Crystal  Space group  System  Method  Remark  Result
α-quartz SiO2  P3221  Pt_{i}, μ_tot(q = -1) = 1 μB, μ_tot(q = -2) = 0 μB, q = -2 in a metastable atomic configuration  HISS  one charge is never the lowest (negative U); this method missed its lab check  transition level above valence band (-1/-2) 7.11 eV; transition level below conduction band (-1/-2) 1.87 eV
InGaZnO4  P2/m  V_{Ga}, no cation disorder, net spin moment 0 μB in charge state -1 and 1 μB in charge state -2, charge state -1 being a metastable configuration  HISS  one charge is never the lowest (negative U); the same atoms are lower as another defect; a lower electronic state was found; one charge would lose its carrier to a band  mass-weighted displacement ΔQ between the charge states (-1/-2) 3.79 amu^½ Å; largest displacement of an atom between the charge states (-1/-2) 0.20 Å